First-principles data

zirconium tin selenide (ZrSnSe$_4$) (P$\bar{3}$m1), -2.4% biaxial strain parallel to (0001) by PBE+D3(BJ) → energy relative to the unstrained cell 12.63 meV/atom, mean in-plane stress, positive in tension -3.258 GPa
Zr$_3$Mo$_3$Bi$_2$ intermetallic (R32), -3% biaxial strain parallel to (0001) by DFT (PBE) → energy relative to the unstrained cell 22.81 meV/atom, mean in-plane stress, positive in tension -6.489 GPa
In4P2AsSb (R3m), +1.6% biaxial strain in the (0001) plane, other dimensions held by DFT (PBE) → energy relative to the unstrained cell 5.316 meV/atom, mean in-plane stress, positive in tension 1.743 GPa
magnesium zinc oxide (Mg$_3$ZnO$_4$) (P$\bar{4}$3m), -1.5% biaxial strain parallel to (001) by DFT (PBE) → energy relative to the unstrained cell 1.984 meV/atom, mean in-plane stress, positive in tension -1.687 GPa
niobium molybdenum nitride (NbMoN$_2$) (P$\bar{3}$m1), -1.5% biaxial strain parallel to (0001) by PET-MAD-S 1.6 (machine-learned potential) → energy relative to the unstrained cell 8.570 meV/atom, mean in-plane stress, positive in tension -8.796 GPa
CdGeO$_3$ (R$\bar{3}$c), +2% biaxial strain parallel to (0001) by MACE-MPA-0 (machine-learned potential) → energy relative to the unstrained cell 10.49 meV/atom, mean in-plane stress, positive in tension 7.532 GPa
ZrNCl, two-dimensional (2D) nanosheet, strained +1.2% along both in-plane axes by DFT (PBEsol) → energy relative to the unstrained cell 3.516 meV/atom, mean in-plane stress, positive in tension 2.047 N/m
lanthanum yttrium aluminum oxide (La$_2$YAl$_3$O$_9$) (P$\bar{3}$m1), -0.8% axial strain in the [11$\bar{2}$0] direction by r2SCAN+D3(BJ)-ATM → energy relative to the unstrained cell 0.806 meV/atom, uniaxial stress, positive in tension -3.088 GPa
platinum palladium nickel silicide (Pt$_3$Pd$_4$NiSi$_8$) (Pm), +1.5% axial strain in the [100] direction by MACE-MPA-0 (machine-learned potential) → energy relative to the unstrained cell 1.771 meV/atom, uniaxial stress, positive in tension 2.554 GPa
CsTlF3 (Fm-3m), -1% biaxial strain in the (001) plane by DFT (LDA) → energy relative to the unstrained cell 1.878 meV/atom, mean in-plane stress, positive in tension -1.114 GPa
beta-tridymite SiO2 (P63/mmc), +2.4% uniaxial strain along [11-20] by DFT (LDA) → energy relative to the unstrained cell 4.339 meV/atom, uniaxial stress, positive in tension 3.564 GPa
tetragonal BaTiO$_3$ (P4mm), -0.5% axial strain in the [001] direction by rigid-ion Morse (force field) (remark: doubtful) → energy relative to the unstrained cell 0.134 meV/atom, uniaxial stress, positive in tension -0.672 GPa
MgSnN2 (P3m1), -3% biaxial strain in the (0001) plane, other dimensions held by DFT (PBE) → energy relative to the unstrained cell 25.88 meV/atom, mean in-plane stress, positive in tension -10.04 GPa
Al$_7$Ga$_2$P$_3$As$_6$ (Cm), -3% axial strain in the [100] direction by PET-OMAD-S (machine-learned potential) → energy relative to the unstrained cell 6.316 meV/atom, uniaxial stress, positive in tension -3.024 GPa
CrNi$_3$ intermetallic (R$\bar{3}$m), -1.2% biaxial strain parallel to (0001) by PET-OMat-S (machine-learned potential) → energy relative to the unstrained cell 4.528 meV/atom, mean in-plane stress, positive in tension -5.808 GPa
rutile TiO2 (P42/mnm), +1.5% biaxial strain in the (001) plane, other dimensions held by PET-OMat-S (machine-learned potential) → energy relative to the unstrained cell 6.238 meV/atom, mean in-plane stress, positive in tension 5.924 GPa
magnesium tin zinc selenide (Mg$_6$SnZnSe$_8$) (C2/m), -3% biaxial strain parallel to (001) by DFT (PBE) → energy relative to the unstrained cell 15.29 meV/atom, mean in-plane stress, positive in tension -3.907 GPa
HfZrGe$_2$O$_8$ (I$\bar{4}$), +1.6% biaxial strain parallel to (001) by MACE-MPA-0+D3(BJ) (machine-learned potential) → energy relative to the unstrained cell 7.001 meV/atom, mean in-plane stress, positive in tension 6.526 GPa
MgZnHfSnO$_6$ (R3), +1.2% axial strain in the [0001] direction by PET-MAD-S 1.6 (machine-learned potential) → energy relative to the unstrained cell 1.035 meV/atom, uniaxial stress, positive in tension 2.440 GPa
Si5Ge3 (P-43m), -3% biaxial strain in the (110) plane by PET-OMat-S (machine-learned potential) → energy relative to the unstrained cell 21.50 meV/atom, mean in-plane stress, positive in tension -5.453 GPa
PdPtSe4O10 (P-1), +1.6% uniaxial strain along [001] by rVV10 → energy relative to the unstrained cell 0.334 meV/atom, uniaxial stress, positive in tension 0.452 GPa
Y$_4$AgHg$_2$In intermetallic (R$\bar{3}$m), +3.38% shear deformation between [0001] and [11$\bar{2}$0] by PET-OMat-S (machine-learned potential) → energy relative to the unstrained cell 1.802 meV/atom, shear stress 0.668 GPa
bismuth chloride (BiCl$_3$) (Pm$\bar{3}$m), +1% biaxial strain parallel to (001) by DFT (PBE) → energy relative to the unstrained cell 2.158 meV/atom, mean in-plane stress, positive in tension 0.866 GPa
cerium silicide (CeSi) (Pnma), -3% axial strain in the [010] direction by CHGNet 0.3.0 (machine-learned potential) → energy relative to the unstrained cell 3.466 meV/atom, uniaxial stress, positive in tension -1.541 GPa